[r2SCAN+rVV10] rhombohedral NaDyS2 (#166): G-modulus = 36 GPa, Young's modulus = 87 GPa
[r2SCAN] monoclinic Y5Ga3 (#15): net magnetic moment μ = 0.00 μ_B/atom